{"formula": "tetragonal Ba4PbO5", "sg": "I4", "xc": "SevenNet-0 (machine-learned potential)", "remark": "without LO-TO splitting", "top optical phonon [cm-1]": 369}